Simulation summary

LAK on r2SCAN geometries predicts that an In atom (bonded to 4 O; to 5 O without the defect; 3.07 Å from the defect) at interstitial H (charge -1; as a hydroxyl; nearest metals In at 2.5 Å, In at 2.7 Å, In at 2.9 Å, In at 2.9 Å and In at 3.1 Å) in amorphous In2O3 (remark: such values missed their lab check, which had only other elements; a learned potential made the glass; the structure isn't a minimum in HSE06; it may ionize in a larger cell; metals trap two of the electrons, and in HSE06 such forms are almost never as stable as charge +1) has a C_Q (e²qQ/h) of ¹¹⁵In of -239 MHz.